Computed values

Task: estimate the BEEF-vdW result for MgTi2Ta (space group Cmmm).
Answer: enthalpy of formation 0.08 eV per atom